Cmc21 Si2N2O(110) on P-3m1 La2O2S(0001); r2SCAN+rVV10; work of separation per unit area 2.34 J m-2; shortest nearest-neighbour distance across the interface 1.64 Å; interface dipole potential 2.19 eV
Zr₀.₈Y₀.₂O₁.₉/Ge; r2SCAN meta-GGA (remark: a learned potential made the glass; this method failed its lab check); density of the dielectric 5.352 g/cc; ε∞ of the gate dielectric 4.465
monolayer MoSi2N4 on Cu(110); r2SCAN+rVV10; work per unit area to rigidly separate the interface 0.533 J m-2; interlayer distance 2.488 Å; contact work function 4.493 eV; sheet-induced vacuum level shift -0.988 eV
crystalline MoPt on amorphous ZrO2 with 4.5 O/nm² between them; r2SCAN with HSE06 band edges (remark: a learned potential made the glass; doubtful); EF − Ev at the interface 2.981 eV